First-principles data

Within ωB97M-V/C-PCM//B3LYP-D4, aqueous-phase scission of the silicon–carbon bond in Si(NH₂)₃-CH₂SiH₃ (a molecular model for SiCN) by the HF₂⁻ ion (3 further explicit waters, etchant at 1 mol/L, associative path) (remark: this method missed its lab check; the change with temperature is unreliable; probably overstates the barrier, as another protonated group would leave first) is found to have a log₁₀(k_TST/s⁻¹) per bond (80 °C, [etchant] = 1 M) of -5.1. Within PBE0-D3(BJ)/SMD//B3LYP-D4, the aqueous cleavage of the Si-H bond of Si-H at a corner of a ten-atom cage cut from silicon and capped with H, as on a (111) face (a cluster model of silicon) by F⁻ (3 further explicit waters, etchant at 1 mol/L, associative path) (remark: this method missed its lab check; the change with temperature is unreliable) is found to have a log₁₀(k_TST/s⁻¹) per bond (80 °C, [etchant] = 1 M) of -9.4. Within LC-ωPBE-D3(BJ)/SMD//B3LYP-D4, NH₃-promoted aqueous hydrolysis of the Si–H bond in a SiH(SiH₃)₂-H cluster representing silicon (3 further explicit waters, etchant at 1 mol/L, associative path) (remark: this method missed its lab check; the change with temperature is unreliable) is found to have a log₁₀(k_TST/s⁻¹) per bond (80 °C, [etchant] = 1 M) of -2.1. Within LC-ωPBE-D3(BJ)/SMD//B3LYP-D4, F⁻-induced Si–O scission of Si(NHSiH₃)₂(OH)-OSiH₃ (SiON cluster model) in water (3 further explicit waters, etchant at 1 mol/L, associative path) (remark: this method missed its lab check; the change with temperature is unreliable) is found to have a log₁₀(k_TST/s⁻¹) per bond (80 °C, [etchant] = 1 M) of -0.9. the aqueous cleavage of the Ga-O bond of [Ga(OH)3-OSi(OH)3]⁻ (a cluster model of a silicate of Ga) by water (3 further explicit waters, in pure water, hydrolysis) was studied in PBE0-D3(BJ)/SMD//B3LYP-D4 (remark: this method missed its lab check; the change with temperature is unreliable; the metal has fewer neighbors than in many solids, so may react far more easily than its film; the metal may hold too few waters; ωB97M-V's barriers on metals are below measured ones; forms with a further bridge, which can be much lower, were left out), where its log10(k_Eyring/s⁻¹) per bond at 80 °C in pure water equals 1.5 and its log10(k_Eyring/s⁻¹) per bond at 160 °C in pure water equals 1.7. the aqueous cleavage of the Ge-O bond of GeH(GeH3)2-OH (a cluster model of germanium) by F⁻ (3 further explicit waters, etchant at 1 mol/L, associative path) was studied in PBE0-D3(BJ)/SMD//B3LYP-D4 (remark: this method missed its lab check; the change with temperature is unreliable; rough, as its top isn't a saddle), where its log₁₀(k_TST/s⁻¹) per bond (80 °C, [etchant] = 1 M) equals -1.4. Within ωB97M-V/C-PCM//B3LYP-D4, the aqueous cleavage of the Si-O bond of Si(CH2Cl)(OH)2-OSiH3 (a cluster model of a low-k film or a silane's monolayer) by HF with H3O⁺ (3 further explicit waters, etchant at 1 mol/L, its parts already together, associative path) (remark: this method missed its lab check; the change with temperature is unreliable) is found to have a log10 of the reaction rate per bond in 1/s from the Eyring equation at 80 °C with the preassociated etchant complex at 1 M of -0.5. Within ωB97M-V/C-PCM//B3LYP-D4, the HF-aided breaking of the Si-Si bond by H2O under aqueous conditions in silicon modeled as the cluster SiH₂(SiH₃)-SiH₃ (3 further explicit waters, etchant at 1 mol/L, direct path with no adduct) (remark: this method missed its lab check; the change with temperature is unreliable) is found to have a log₁₀(k_TST/s⁻¹) per bond (80 °C, [etchant] = 1 M) of -10.3. the breaking of the silicon-silicon bond in SiH₂(OH)-SiH₂OH (a molecular model of silicon) by the HF₂⁻ ion in water (3 further explicit waters, etchant at 1 mol/L, associative path) was studied in LC-ωPBE-D3(BJ)/SMD//B3LYP-D4 (remark: this method missed its lab check; the change with temperature is unreliable), where its log₁₀(k_TST/s⁻¹) per bond (80 °C, [etchant] = 1 M) equals -1.8. Within LC-ωPBE-D3(BJ)/SMD//B3LYP-D4, the aqueous cleavage of the Ga-As bond of GaCl2(H2O)-AsH2 (a cluster model of GaAs) by H3PO4 (3 further explicit waters, etchant at 1 mol/L, a path on which the metal first binds the new group) (remark: this method missed its lab check; the change with temperature is unreliable; the metal has fewer neighbors than in many solids, so may react far more easily than its film; the metal may hold too few waters; ωB97M-V's barriers on metals are below measured ones) is found to have a log₁₀(k_TST/s⁻¹) per bond (80 °C, [etchant] = 1 M) of 5.1 and a log₁₀(k_TST/s⁻¹) per bond (160 °C, [etchant] = 1 M) of 4.6. the aqueous cleavage of the Si-N bond of Si(NHSiH3)3-NH2 (a cluster model of silicon nitride) by water (helped by acetic acid) (3 further explicit waters, etchant at 1 mol/L, associative path) was studied in ωB97M-V/C-PCM//B3LYP-D4 (remark: this method missed its lab check; the change with temperature is unreliable; ωB97M-V's Si-N barriers are far below those from measured etch rates), where its log₁₀(k_TST/s⁻¹) per bond (80 °C, [etchant] = 1 M) equals 3.9. F⁻-induced Ge–Sn bond scission in the GeSn model cluster Ge(OH)₃-SnH₃ in water (3 further explicit waters, etchant at 1 mol/L, associative path) was studied in LC-ωPBE-D3(BJ)/SMD//B3LYP-D4 (remark: this method missed its lab check; the change with temperature is unreliable), where its log₁₀(k_TST/s⁻¹) per bond (80 °C, [etchant] = 1 M) equals -6.8. Within PBE0-D3(BJ)/SMD//B3LYP-D4, the aqueous cleavage of the Si-N bond of Si(OH)3-NHSiH3 (a cluster model of silicon nitride) by HF with H3PO4 (3 further explicit waters, etchant at 1 mol/L, its parts already together, associative path) (remark: this method missed its lab check; the change with temperature is unreliable; ωB97M-V's Si-N barriers are far below those from measured etch rates) is found to have a log10 of the reaction rate per bond in 1/s from the Eyring equation at 80 °C with the preassociated etchant complex at 1 M of 4.7 and a log10 of the reaction rate per bond in 1/s from the Eyring equation at 160 °C with the preassociated etchant complex at 1 M of 4.2. the aqueous cleavage of the Si-C bond of Si(OH)3-C2H5 (a cluster model of a low-k film, as made or after a plasma) by water (3 further explicit waters, in pure water, dissociative path) was studied in PBE0-D3(BJ)/SMD//B3LYP-D4 (remark: this method missed its lab check; the change with temperature is unreliable), where its log10(k_Eyring/s⁻¹) per bond at 80 °C in pure water equals -17.1 and its log10(k_Eyring/s⁻¹) per bond at 160 °C in pure water equals -13.2. the aqueous cleavage of the Si-O bond of Si(OH)3-OH by F⁻ with NH4⁺ (3 further explicit waters, etchant at 1 mol/L, its parts already together, associative path) was studied in PBE0-D3(BJ)/SMD//B3LYP-D4 (remark: this method missed its lab check; the change with temperature is unreliable), where its log10 of the reaction rate per bond in 1/s from the Eyring equation at 80 °C with the preassociated etchant complex at 1 M equals 3.0. H₂SO₄-promoted Si–N hydrolysis of the silicon nitride model cluster Si(NH₂)₂F-NHSiH₃ in water (3 further explicit waters, etchant at 1 mol/L, its parts already together, associative path) was studied in PBE0-D3(BJ)/SMD//B3LYP-D4 (remark: this method missed its lab check; the change with temperature is unreliable; probably overstates the barrier, as another protonated group would leave first; ωB97M-V's Si-N barriers are far below those from measured etch rates), where its log10 of the reaction rate per bond in 1/s from the Eyring equation at 80 °C with the preassociated etchant complex at 1 M equals 2.6 and its log10 of the reaction rate per bond in 1/s from the Eyring equation at 160 °C with the preassociated etchant complex at 1 M equals 4.5. the aqueous cleavage of the Ge-Sn bond of GeF3-SnH3 (a cluster model of GeSn) by HF2⁻ (3 further explicit waters, etchant at 1 mol/L, associative path) was studied in r2SCAN-D4/SMD//B3LYP-D4 (remark: this method missed its lab check; the change with temperature is unreliable; B3LYP-D4 and ωB97M-V disagree, so the saddle may be misplaced), where its log₁₀(k_TST/s⁻¹) per bond (80 °C, [etchant] = 1 M) equals -1.9. Within r2SCAN-D4/SMD//B3LYP-D4, the reaction of the silicon oxynitride model cluster Si(NH₂)₂(OH)-OSiH₃ with aqueous OH⁻ to break the Si–O bond (3 further explicit waters, etchant at 1 mol/L, associative path) (remark: this method missed its lab check; the change with temperature is unreliable) is found to have a log₁₀(k_TST/s⁻¹) per bond (80 °C, [etchant] = 1 M) of 4.4. Within LC-ωPBE-D3(BJ)/SMD//B3LYP-D4, the aqueous cleavage of the Ge-O bond of GeH(GeH3)2-OH (a cluster model of germanium) by H2O2 (keeping its O-O bond) (3 further explicit waters, etchant at 1 mol/L, associative path) (remark: this method missed its lab check; the change with temperature is unreliable) is found to have a log₁₀(k_TST/s⁻¹) per bond (80 °C, [etchant] = 1 M) of -3.5. Within LC-ωPBE-D3(BJ)/SMD//B3LYP-D4, the aqueous oxidation of the Ge-Ge bond of Ge(GeH3)(SiH3)(OH)-GeH3 (a cluster model of SiGe) by peracetic acid (3 further explicit waters, etchant at 1 mol/L, one-step oxidation) (remark: this method missed its lab check; the change with temperature is unreliable; B3LYP-D4 and ωB97M-V disagree, so the saddle may be misplaced; ωB97M-V's barriers for Ge and SiGe are far above those from measured etch rates) is found to have a log₁₀(k_TST/s⁻¹) per bond (80 °C, [etchant] = 1 M) of -11.9. the reaction in which aqueous F⁻ cleaves the Si-H bond of Si(OH)₂F-H (3 further explicit waters, etchant at 1 mol/L, associative path) was studied in r2SCAN-D4/SMD//B3LYP-D4 (remark: this method missed its lab check; the change with temperature is unreliable), where its log₁₀(k_TST/s⁻¹) per bond (80 °C, [etchant] = 1 M) equals 2.9. Within LC-ωPBE-D3(BJ)/SMD//B3LYP-D4, the aqueous cleavage of the Si-H bond of SiH2F-H by OH⁻ (3 further explicit waters, etchant at 1 mol/L, associative path) (remark: this method missed its lab check; the change with temperature is unreliable) is found to have a log₁₀(k_TST/s⁻¹) per bond (80 °C, [etchant] = 1 M) of 3.8. the aqueous cleavage of the Ge-Ge bond of GeH(GeH3)F-GeH3 (a cluster model of germanium) by OH⁻ (3 further explicit waters, etchant at 1 mol/L, associative path) was studied in LC-ωPBE-D3(BJ)/SMD//B3LYP-D4 (remark: this method missed its lab check; the change with temperature is unreliable; ωB97M-V's barriers for Ge and SiGe are far above those from measured etch rates), where its log₁₀(k_TST/s⁻¹) per bond (80 °C, [etchant] = 1 M) equals -2.3. the aqueous cleavage of the Hf-O bond of Hf(OH)2F-OHf(OH)3 (a cluster model of HfO2) by water (3 further explicit waters, in pure water, hydrolysis) was studied in PBE0-D3(BJ)/SMD//B3LYP-D4 (remark: this method missed its lab check; the change with temperature is unreliable; the metal has fewer neighbors than in many solids, so may react far more easily than its film; the metal may hold too few waters; ωB97M-V's barriers on metals are below measured ones; forms with a further bridge, which can be much lower, were left out), where its log10(k_Eyring/s⁻¹) per bond at 80 °C in pure water equals 5.1 and its log10(k_Eyring/s⁻¹) per bond at 160 °C in pure water equals 6.3. the aqueous cleavage of the Hf-O bond of Hf(OH)3-OZr(OH)3 (a cluster model of doped or mixed HfO2) by water (3 further explicit waters, in pure water, hydrolysis) was studied in r2SCAN-D4/SMD//B3LYP-D4 (remark: this method missed its lab check; the change with temperature is unreliable; the metal has fewer neighbors than in many solids, so may react far more easily than its film; the metal may hold too few waters; ωB97M-V's barriers on metals are below measured ones; forms with a further bridge, which can be much lower, were left out), where its log10(k_Eyring/s⁻¹) per bond at 80 °C in pure water equals 5.3 and its log10(k_Eyring/s⁻¹) per bond at 160 °C in pure water equals 6.6. Within LC-ωPBE-D3(BJ)/SMD//B3LYP-D4, the reaction in which H₂O₂ in water oxidizes the silicon–germanium bond of the SiGe model cluster SiH(GeH₃)(OH)-GeH₃ (3 further explicit waters, etchant at 1 mol/L, multistep oxidation) (remark: this method missed its lab check; the change with temperature is unreliable; ωB97M-V's barriers for Ge and SiGe are far above those from measured etch rates) is found to have a log₁₀(k_TST/s⁻¹) per bond (80 °C, [etchant] = 1 M) of -4.9. Within PBE0-D3(BJ)/SMD//B3LYP-D4, the aqueous cleavage of the Si-O bond of Si((CH2)3NH2)(OH)2-OSiH3 (a cluster model of a low-k film or a silane's monolayer) by HF with H3O⁺ (3 further explicit waters, etchant at 1 mol/L, its parts already together, associative path) (remark: this method missed its lab check; the change with temperature is unreliable) is found to have a log10 of the reaction rate per bond in 1/s from the Eyring equation at 80 °C with the preassociated etchant complex at 1 M of 5.6. the aqueous cleavage of the Si-Si bond of Si(AsH2)(SiH3)(OH)-SiH3 (a cluster model of silicon with arsenic) by HF2⁻ (3 further explicit waters, etchant at 1 mol/L, associative path) was studied in r2SCAN-D4/SMD//B3LYP-D4 (remark: this method missed its lab check; the change with temperature is unreliable), where its log₁₀(k_TST/s⁻¹) per bond (80 °C, [etchant] = 1 M) equals 0.6. the aqueous reaction between HF and Si(OH)₃-Cl that breaks the Si–Cl bond (3 further explicit waters, etchant at 1 mol/L, direct path with no adduct) was studied in r2SCAN-D4/SMD//B3LYP-D4 (remark: this method missed its lab check; the change with temperature is unreliable), where its log₁₀(k_TST/s⁻¹) per bond (80 °C, [etchant] = 1 M) equals 5.4. aqueous-phase scission of the silicon–nitrogen bond in Si(CH₃)₃-NHSiH₃ (a molecular model for SiCN) by the OH⁻ ion (3 further explicit waters, etchant at 1 mol/L, associative path) was studied in PBE0-D3(BJ)/SMD//B3LYP-D4 (remark: this method missed its lab check; the change with temperature is unreliable; ωB97M-V's Si-N barriers are far below those from measured etch rates), where its log₁₀(k_TST/s⁻¹) per bond (80 °C, [etchant] = 1 M) equals -3.2. Within LC-ωPBE-D3(BJ)/SMD//B3LYP-D4, aqueous-phase Si–Ge bond scission by HF₂⁻ in the Si(OSiH₃)₃-GeH₃ model cluster for SiGe under native oxide (3 further explicit waters, etchant at 1 mol/L, associative path) (remark: this method missed its lab check; the change with temperature is unreliable; B3LYP-D4 and ωB97M-V disagree, so the saddle may be misplaced; ωB97M-V's barriers for Ge and SiGe are far above those from measured etch rates) is found to have a log₁₀(k_TST/s⁻¹) per bond (80 °C, [etchant] = 1 M) of -0.6. Within LC-ωPBE-D3(BJ)/SMD//B3LYP-D4, the reaction in which H₂O₂ in water oxidizes the germanium–silicon bond of the SiGe model cluster GeH(SiH₃)₂-SiH₃ (3 further explicit waters, etchant at 1 mol/L, one-step oxidation) (remark: this method missed its lab check; the change with temperature is unreliable; ωB97M-V's barriers for Ge and SiGe are far above those from measured etch rates) is found to have a log₁₀(k_TST/s⁻¹) per bond (80 °C, [etchant] = 1 M) of -10.7.